[r2SCAN meta-GGA] CuSeO4 (Pnma): C11 = 152 GPa, C12 = 48.6 GPa, C13 = 59.3 GPa, C22 = 87.8 GPa, C23 = 31.8 GPa, C33 = 80.6 GPa
[r2SCAN meta-GGA] Ca3Rh7Ga2 (R-3m): mean Bader effective charge QB of Ca = 1.37 e, mean Bader effective charge QB of Rh = -0.70 e, mean Bader effective charge QB of Ga = 0.41 e
[r2SCAN+rVV10] C10H8N2O2S (P-1, triclinic): distance between the nearest carbon and hydrogen atoms = 1.08 Å, N–N nearest-neighbor distance = 1.12 Å, distance between the nearest carbon and oxygen atoms = 1.23 Å, distance between the nearest carbon and nitrogen atoms = 1.31 Å, C–C nearest-neighbor distance = 1.39 Å, distance between the nearest oxygen and sulfur atoms = 1.49 Å
[r2SCAN meta-GGA] SnPt2Ge2 (C2/m, monoclinic): interband imaginary permittivity ε″ at 0.5 eV = 32, interband imaginary permittivity ε″ at 0.75 eV = 29, interband imaginary permittivity ε″ at 1 eV = 26, interband imaginary permittivity ε″ at 1.25 eV = 24, interband imaginary permittivity ε″ at 1.5 eV = 26, interband imaginary permittivity ε″ at 2 eV = 21